Calculated properties

G₀W₀@r2SCAN predicts that rhombohedral In6TeO12 (space group R-3, no. 148) has a computed electronic energy gap E_g in the G0W0 approximation of 3.20 eV.